DFT results

| Crystal | Space group | System | Theory | Result |
|---|---|---|---|---|
| Al₂NaH₇ | Imma | - | r2SCAN meta-GGA | net magnetic moment μ 0.00 μB/atom |
| NiGa₂S₄ (nickel thiogallate) | P3̄m1 | species: Li | r²SCAN+rVV10 | negative of the reaction energy with solid lithium 2.22 eV per Li atom; mass of Li taken up in step 1 relative to initial sample mass 3.8 % |